{"formula": "Pca21-phase Hf0.5Zr0.5O2 with tin on 6.25% of its cation sites and charge-uncompensated vacancies on 1.56% of its O sites", "case": "fully relaxed, one Hf15Zr15Sn2O63 special quasirandom structure (SQS), single-domain, x_1 along the long axis and x_3 along P, with P referenced to fluorite", "xc": "DFT-LDA", "remark": "not checked against measurements", "piezoelectric constant e33 [C/m²]": -1.57, "piezoelectric constant e31 [C/m²]": -1.46, "piezoelectric constant e32 [C/m²]": -1.66, "piezoelectric constant e15 [C/m²]": -0.21, "piezoelectric constant e24 [C/m²]": 0.70}
{"formula": "B-doped wurtzite AlN with B on 8.33% of cation sites", "case": "zero external stress, single Al44B4N48 SQS cell, lowest-lying free (unconstrained) switching path found, 48-f.u. cell", "xc": "DFT (PBEsol)", "remark": "not checked against measurements", "energy barrier to polarisation reversal, ΔEb [meV per formula unit]": 83.5}
{"formula": "a-InGaZnO (In:Ga:Zn = 3:2:1)", "case": "O atom (bonded to 1 In and 2 Ga; 3.98 Å from the defect) at interstitial H (charge -1; as a hydroxyl; nearest metals Ga at 2.4 Å, In at 2.8 Å, In at 2.9 Å, In at 3.1 Å and Ga at 3.1 Å)", "xc": "HSE06 on r2SCAN geometries", "remark": "such values missed their lab check; a learned potential made the glass; metals trap two of the electrons, and in HSE06 such forms are almost never as stable as charge +1; includes a lasting rearrangement of the glass", "¹⁷O C_Q [MHz]": 6.38}
{"formula": "transition state of the gas-phase reaction MoO2Br2 + Si(CH3)(OSiH3)3 → MoO(OSi(OSiH3)3)(CH3)Br2", "case": "singlet path; second reactant: a molecular model of a methyl; surface modeled: a low-k organosilicate", "xc": "ωB97X-V", "remark": "another of the model's groups binds in the highest saddle, which may lie too low", "length of the Si-C bond being cleaved [angstrom]": 2.16, "Mayer bond order (MBO) of the Si–C bond being broken": 0.52, "length of the forming Mo–C bond [angstrom]": 2.34, "forming-bond Mo-C Mayer BO": 0.71, "length of the forming Si–O bond [angstrom]": 1.83, "forming-bond Si-O Mayer BO": 0.73}
{"formula": "CpH adsorbed on Si-terminated Mo3Si(110)", "xc": "r2SCAN+rVV10//rev-vdW-DF2", "remark": "the same calculation in rev-vdW-DF2 missed its lab check on binding energies", "ΔG of adsorption at 200 °C and a pressure of 10 Pa, harmonic adsorbate model [eV]": -0.02, "ΔG of adsorption at 300 °C and a pressure of 10 Pa, harmonic adsorbate model [eV]": 0.27, "ΔG of adsorption at 400 °C and a pressure of 10 Pa, harmonic adsorbate model [eV]": 0.55}
{"formula": "reaction Ti(CH3)2Cp2* → Ti(cyclo[CCHCHCHCH])(CH3)2(Cp)* + H* on Si-terminated C54-TiSi2(111)", "xc": "r2SCAN+rVV10//rev-vdW-DF2", "remark": "this method puts whole depositions too far uphill", "ΔE of reaction with adsorbates at infinite separation [eV]": -0.30}
{"formula": "substitutional silver impurity on a host site 2.3 Å below the stepped (10-15) face of ruthenium", "xc": "rev-vdW-DF2", "Ag z-coordinate relative to the top atoms of the clean slab (positive towards vacuum) [angstrom]": -2.33, "deviation of the silver atom from the regular lattice position [angstrom]": 0.06, "minimum Ag–Ru interatomic distance [angstrom]": 2.66, "AIM atomic charge q_Ag [e]": -0.10, "largest atomic displacement in the host lattice [angstrom]": 0.12}
{"formula": "β-Si3N4(0001) with 6.0 OH and 6.0 NH per nm², carrying the product of Mo(CO)6 → Mo(CO)5* + CO", "case": "reaction Mo(CO)5* + H2 → Mo(CO)4(H2)* + CO, 1.50 nm² cell, gas at 10 Pa", "xc": "transition-state theory on optB88-vdW//r2SCAN+rVV10", "remark": "not checked against measurements; the ligand could probably leave far faster unaided; the slab has a lower form", "log10 k_fwd (k_fwd in s⁻¹, adsorbed reactant) at 250 °C": 2.9}
{"formula": "fluorine-modified amorphous HfO2 (bare starting surface, 0.8 substitutions/nm², each replacing one O with 2 F)", "case": "reaction O(surface) + F2(g) → 2 F(surface) + 1/2 O2(g), 1.20 nm² slab cell", "xc": "RPBE//r2SCAN+rVV10", "remark": "not checked against measurements; one patch of a glass that a learned potential made", "mean ΔE_rxn from zero up to this coverage [eV]": -5.44}
{"formula": "SiH4/α-cristobalite SiO2(101) with 4.9 Cl nm⁻²", "case": "coverage 0.61 × 10¹⁴ cm⁻², molecular state", "xc": "r2SCAN+rVV10", "deformation energy of the surface [eV]": 0.00, "E_def(adsorbate) [eV]": 0.00, "E_int between the deformed adsorbate and surface [eV]": -0.22, "E_ads,nl (nonlocal dispersion part of the adsorption energy) [eV]": -0.14, "adsorption ΔZPE [eV]": 0.04, "highest harmonic wavenumber of the adsorbate [cm-1]": 2247}
{"formula": "protonolysis reaction CuCl(g) + N2H4(g) → Cu(NH2NH)(g) + HCl(g)", "xc": "PBE0-D3(BJ)//ωB97X-D3(BJ)", "remark": "the same calculation in ωB97M-V missed its lab check on transition metals' reaction enthalpies", "enthalpy of reaction at 298 K [kJ mol⁻¹]": 138.7}
{"formula": "a-InGaZnO4 (low density, 4.75 g/cc)", "case": "O atom (of a hydroxyl; neighbours Zn at 2.02 Å (which has 4 O), Zn at 2.12 Å (4 O), In at 2.15 Å (5 O); H at 0.978 Å; 0.98 Å from the defect) at interstitial H (charge +1; as a hydroxyl; nearest metals Zn at 2.3 Å, Zn at 2.4 Å, In at 2.6 Å, Zn at 2.7 Å and Ga at 2.9 Å)", "xc": "r2SCAN with a full core hole", "remark": "such values missed their lab check; a learned potential made the glass", "ΔE_onset (O K-edge XAS, relative to the same atom without the defect) [eV]": 2.42, "O K-edge NEXAFS centroid shift referenced to the same atom without the defect [eV]": 0.98}